Computed values

r2SCAN+U gives V₃CaO₈ [No. 11] (element: O) an energy of a vacancy of O in a face of 2.49 eV.
r2SCAN gives TiHf₃O₈ [No. 2] an energy of a vacancy of O in a face of 4.65 eV.
r2SCAN predicts that WLu₆O₁₂ [No. 148] has an energy of a vacancy of O in a face of 5.93 eV.
r2SCAN predicts that MoScO₄ [No. 60] has an energy of a vacancy of O in a face of 4.49 eV.
r2SCAN gives ZnCs₄O₃ [No. 14] an energy of a vacancy of O in a face of 3.93 eV.
r2SCAN+U predicts that V₂CaCs₂O₇ [No. 14] has an energy of a vacancy of O in a face of 4.24 eV.
r2SCAN predicts that AlBi₃O₆ [No. 36] has an energy of a vacancy of O in a face of 3.24 eV.
r2SCAN+U predicts that wurtzite cobaltous oxide [No. 186] has an energy of a vacancy of O in a face of 4.00 eV.
r2SCAN+U predicts that Gd2W4O15 [P21/c] has an energy of a vacancy of O in a face of 3.96 eV.
r2SCAN+U gives MnMgO₃ [No. 148] (element: O, face: (0 0 1)) an energy of a vacancy of O in a face of 3.10 eV.
r2SCAN+U gives MgVO3 [Pnma] (element: O, face: (1 0 0)) an energy of a vacancy of O in a face of 3.22 eV.
r2SCAN+U gives orthorhombic VGdO₃ an energy of a vacancy of O in a face of 5.58 eV.